Calculated properties

When decohesion at a (111) layer of scandium atoms substituting for iridium in cubic Ir [#225] (Sc coverage 3.91 atoms nm⁻² or 1 per 4 primitive 1×1 cells, no net cell charge, cleavage through a 2.22 Å interlayer gap) is calculated with r²SCAN, the rigid-body separation energy E_sep at a crack opening of 0.25 Å is 0.514 J m⁻², the rigid-body separation energy E_sep at a crack opening of 0.45 Å is 1.279 J m⁻², the rigid-body separation energy E_sep at a crack opening of 0.65 Å is 2.070 J m⁻², the rigid-body separation energy E_sep at a crack opening of 0.9 Å is 2.930 J m⁻², the rigid-body separation energy E_sep at a crack opening of 1.4 Å is 4.085 J m⁻² and the rigid-body separation energy E_sep at a crack opening of 2.2 Å is 4.846 J m⁻².

When cleavage along the (011) plane of orthorhombic PtSi [#62] (MnP structure, setting with c > a > b, interlayer spacing 1.03 Å at the cut, Si termination on both surfaces) is calculated with r²SCAN (remark: in r2SCAN the structure is unstable, or nearly so, even before it's strained), the rigid-body separation energy E_sep at a crack opening of 1.4 Å is 2.265 J m⁻², the rigid-body separation energy E_sep at a crack opening of 1.9 Å is 2.555 J m⁻², the rigid-body separation energy E_sep at a crack opening of 2.6 Å is 2.743 J m⁻², the rigid-body separation energy E_sep at a crack opening of 3.6 Å is 2.854 J m⁻² and the ideal work of separation (rigid, fully separated) is 2.874 J m⁻².

We ran r²SCAN on cleavage along the (10-11) plane of hexagonal Y [#194] (fracture between adjacent planes of atoms initially 2.32 Å apart) (remark: a lower, probably false magnetic state was set aside) and found that its rigid-body separation energy E_sep at a crack opening of 1.05 Å is 0.686 J m⁻², its rigid-body separation energy E_sep at a crack opening of 1.4 Å is 0.985 J m⁻², its rigid-body separation energy E_sep at a crack opening of 1.9 Å is 1.355 J m⁻², its rigid-body separation energy E_sep at a crack opening of 2.6 Å is 1.731 J m⁻², its rigid-body separation energy E_sep at a crack opening of 3.6 Å is 2.019 J m⁻² and its ideal work of separation (rigid, fully separated) is 2.176 J m⁻².

We ran r²SCAN on cleavage along the (111) plane of cubic Pb [#225] (fracture between adjacent planes of atoms initially 2.88 Å apart) and found that its rigid-body separation energy E_sep at a crack opening of 0.15 Å is 0.019 J m⁻², its rigid-body separation energy E_sep at a crack opening of 0.3 Å is 0.054 J m⁻², its rigid-body separation energy E_sep at a crack opening of 0.45 Å is 0.104 J m⁻², its rigid-body separation energy E_sep at a crack opening of 0.6 Å is 0.162 J m⁻², its rigid-body separation energy E_sep at a crack opening of 0.65 Å is 0.182 J m⁻² and its rigid-body separation energy E_sep at a crack opening of 0.8 Å is 0.242 J m⁻².

When decohesion at a (111) layer of bismuth atoms substituting for rhodium in cubic Rh [#225] (Bi coverage 4.0 atoms nm⁻² or 1 per 4 primitive 1×1 cells, no net cell charge, cleavage through a 2.19 Å interlayer gap) is calculated with r²SCAN, the ideal work of separation (rigid, fully separated) is 3.444 J m⁻².

When decohesion at a (111) layer of sulfur atoms substituting for copper in cubic Cu [#225] (S coverage 9.04 atoms nm⁻² or 1 per 2 primitive 1×1 cells, no net cell charge, cleavage through a 2.06 Å interlayer gap) is calculated with r²SCAN, the rigid-body separation energy E_sep at a crack opening of 0.25 Å is 0.137 J m⁻², the rigid-body separation energy E_sep at a crack opening of 0.39 Å is 0.263 J m⁻², the rigid-body separation energy E_sep at a crack opening of 0.45 Å is 0.317 J m⁻², the rigid-body separation energy E_sep at a crack opening of 0.65 Å is 0.492 J m⁻², the rigid-body separation energy E_sep at a crack opening of 0.9 Å is 0.681 J m⁻² and the rigid-body separation energy E_sep at a crack opening of 1.4 Å is 0.953 J m⁻².

We ran r²SCAN on cleavage along the (11-20) plane of hexagonal TiB2 [#191] (AlB2-type crystal, split between atomic layers separated by 1.51 Å, exposing titanium and boron on each side) and found that its rigid-body separation energy E_sep at a crack opening of 0.15 Å is 0.311 J m⁻², its rigid-body separation energy E_sep at a crack opening of 0.3 Å is 1.051 J m⁻², its rigid-body separation energy E_sep at a crack opening of 0.45 Å is 2.006 J m⁻², its rigid-body separation energy E_sep at a crack opening of 0.55 Å is 2.687 J m⁻², its rigid-body separation energy E_sep at a crack opening of 0.6 Å is 3.030 J m⁻² and its rigid-body separation energy E_sep at a crack opening of 0.8 Å is 4.351 J m⁻².

When decohesion at a (110) layer of silicon atoms substituting for ruthenium in cubic RuAl [#221] (1.99 Si/nm² (1 per 4 in-plane primitive cells), charge-neutral cell, cleaved between planes 2.11 Å apart, Ru and Al in the outermost layer of both faces) is calculated with r²SCAN (remark: r2SCAN probably overstates the clean faces' magnetism), the rigid-body separation energy E_sep at a crack opening of 2.2 Å is 4.158 J m⁻² and the ideal work of separation (rigid, fully separated) is 4.515 J m⁻².

We ran r²SCAN on decohesion at a (111) layer of oxygen atoms substituting for silicon in cubic CoSi2 [#225] (CaF2-type structure, O areal density 2.05 nm⁻² or 1 per 4 in-plane primitive cells, neutral supercell, cut between layers spaced 1.53 Å, Si outermost on both faces) (remark: r2SCAN probably overstates the clean faces' magnetism) and found that its rigid-body separation energy E_sep at a crack opening of 0.25 Å is 0.334 J m⁻², its rigid-body separation energy E_sep at a crack opening of 0.45 Å is 0.823 J m⁻², its rigid-body separation energy E_sep at a crack opening of 0.65 Å is 1.314 J m⁻², its rigid-body separation energy E_sep at a crack opening of 0.9 Å is 1.810 J m⁻², its rigid-body separation energy E_sep at a crack opening of 1.4 Å is 2.404 J m⁻² and its rigid-body separation energy E_sep at a crack opening of 2.2 Å is 2.772 J m⁻².

When cleavage along the (110) plane of cubic BeSe [#216] (both surfaces Be–Se terminated, initial interplanar distance 1.83 Å at the cleavage plane) is calculated with r²SCAN, the rigid-body separation energy E_sep at a crack opening of 0.15 Å is 0.070 J m⁻², the rigid-body separation energy E_sep at a crack opening of 0.3 Å is 0.239 J m⁻², the rigid-body separation energy E_sep at a crack opening of 0.45 Å is 0.456 J m⁻², the rigid-body separation energy E_sep at a crack opening of 0.54 Å is 0.595 J m⁻², the rigid-body separation energy E_sep at a crack opening of 0.6 Å is 0.688 J m⁻² and the rigid-body separation energy E_sep at a crack opening of 0.8 Å is 0.985 J m⁻².

We ran r²SCAN on decohesion at a (100) layer of vanadium atoms substituting for titanium in cubic TiN [#225] (2.79 V/nm² (1 per 4 in-plane primitive cells), charge-neutral cell, cleaved between planes 2.12 Å apart, Ti and N in the outermost layer of both faces) and found that its rigid-body separation energy E_sep at a crack opening of 0.25 Å is 0.484 J m⁻², its rigid-body separation energy E_sep at a crack opening of 0.38 Å is 0.896 J m⁻², its rigid-body separation energy E_sep at a crack opening of 0.45 Å is 1.123 J m⁻², its rigid-body separation energy E_sep at a crack opening of 0.65 Å is 1.727 J m⁻², its rigid-body separation energy E_sep at a crack opening of 0.9 Å is 2.328 J m⁻² and its rigid-body separation energy E_sep at a crack opening of 1.4 Å is 3.004 J m⁻².

We ran r²SCAN on cleavage along the (111) plane of cubic InAs [#216] (complementary In- and As-terminated surfaces, initial interplanar distance 2.65 Å at the cleavage plane) and found that its rigid-body separation energy E_sep at a crack opening of 1.4 Å is 1.486 J m⁻², its rigid-body separation energy E_sep at a crack opening of 1.9 Å is 1.837 J m⁻², its rigid-body separation energy E_sep at a crack opening of 2.6 Å is 2.056 J m⁻² and its rigid-body separation energy E_sep at a crack opening of 3.6 Å is 2.148 J m⁻².

We ran r²SCAN on decohesion at a (0001) layer of tungsten atoms substituting for ruthenium in hexagonal Ru [#194] (W coverage 3.95 atoms nm⁻² or 1 per 4 primitive 1×1 cells, no net cell charge, cleavage through a 2.13 Å interlayer gap) and found that its rigid-body separation energy E_sep at a crack opening of 2.2 Å is 5.539 J m⁻² and its ideal work of separation (rigid, fully separated) is 6.056 J m⁻².

We ran r²SCAN on cleavage along the (100) plane of tetragonal TiAl [#123] (L1₀-ordered, cleavage between atomic layers 1.99 Å apart, exposing titanium and aluminum on each side) (remark: r2SCAN probably overstates the clean faces' magnetism) and found that its rigid-body separation energy E_sep at a crack opening of 1.05 Å is 1.846 J m⁻², its rigid-body separation energy E_sep at a crack opening of 1.4 Å is 2.418 J m⁻², its rigid-body separation energy E_sep at a crack opening of 1.9 Å is 2.902 J m⁻², its rigid-body separation energy E_sep at a crack opening of 2.6 Å is 3.216 J m⁻², its rigid-body separation energy E_sep at a crack opening of 3.6 Å is 3.383 J m⁻² and its ideal work of separation (rigid, fully separated) is 3.445 J m⁻².

We ran r²SCAN on cleavage along the (100) plane of cubic BN [#216] (complementary B- and N-terminated surfaces, initial interplanar distance 0.90 Å at the cleavage plane) (remark: may depend on the slab's thickness) and found that its ideal work of separation (rigid, fully separated) is 18.910 J m⁻².

We ran r²SCAN on cleavage along the (100) plane of orthorhombic TiSi [#62] (FeB-type structure, b < c < a setting, cleaved across a 0.96 Å interplanar gap, Ti-terminated on both faces) (remark: r2SCAN probably overstates the clean faces' magnetism) and found that its rigid-body separation energy E_sep at a crack opening of 1.05 Å is 2.657 J m⁻², its rigid-body separation energy E_sep at a crack opening of 1.4 Å is 3.511 J m⁻², its rigid-body separation energy E_sep at a crack opening of 1.9 Å is 4.315 J m⁻², its rigid-body separation energy E_sep at a crack opening of 2.6 Å is 4.887 J m⁻², its rigid-body separation energy E_sep at a crack opening of 3.6 Å is 5.240 J m⁻² and its ideal work of separation (rigid, fully separated) is 5.427 J m⁻².

When decohesion at a (100) layer of titanium atoms substituting for molybdenum in cubic Mo [#229] (Ti coverage 2.52 atoms nm⁻² or 1 per 4 primitive 1×1 cells, no net cell charge, cleavage through a 1.58 Å interlayer gap) is calculated with r²SCAN (remark: r2SCAN probably overstates the clean faces' magnetism), the rigid-body separation energy E_sep at a crack opening of 2.2 Å is 6.260 J m⁻² and the ideal work of separation (rigid, fully separated) is 7.403 J m⁻².

When cleavage along the (001) plane of orthorhombic ZrSi2 [#63] (C49 structure with c < a < b, symmetric mixed termination of Zr and Si, cut through a 1.83 Å interlayer gap) is calculated with r²SCAN, the rigid-body separation energy E_sep at a crack opening of 0.15 Å is 0.119 J m⁻², the rigid-body separation energy E_sep at a crack opening of 0.3 Å is 0.419 J m⁻², the rigid-body separation energy E_sep at a crack opening of 0.45 Å is 0.827 J m⁻², the rigid-body separation energy E_sep at a crack opening of 0.55 Å is 1.127 J m⁻², the rigid-body separation energy E_sep at a crack opening of 0.6 Å is 1.278 J m⁻² and the rigid-body separation energy E_sep at a crack opening of 0.8 Å is 1.838 J m⁻².

We ran GGA-PBEsol on decohesion at a (0001) layer of lanthanum atoms substituting for cobalt in hexagonal Co [#194] (La coverage 4.78 atoms nm⁻² or 1 per 4 primitive 1×1 cells, no net cell charge, cleavage through a 1.98 Å interlayer gap) and found that its rigid-body separation energy E_sep at a crack opening of 2.2 Å is 3.407 J m⁻² and its ideal work of separation (rigid, fully separated) is 3.759 J m⁻².